When Ag2B2SeTe3 in C2 (+3% biaxial strain in the (001) plane) is calculated with DFT (PBEsol) (remark: doubtful), the mean electronic relative permittivity is 11.56 and the long-wavelength refractive index (mean over directions) is 3.400.